A C dopant on an Al site in sapphire (alumina) (charge +1, C3 symmetry) was studied in PBEsol at r2SCAN's lattice, where its interatomic distance d_C–O from the defect C, averaged over 3 adjacent O atoms equals 1.302 angstrom.
The complex formed by a N dopant on an O site and a C dopant on a Si site in low quartz (silica) (charge 0, C1 symmetry) was studied in r2SCAN meta-GGA, where its interatomic distance d_C–O from the defect C, averaged over 3 adjacent O atoms equals 1.401 angstrom, its N-C bond distance at the defect site equals 1.424 angstrom and its total spin magnetic moment equals 1 μ_B.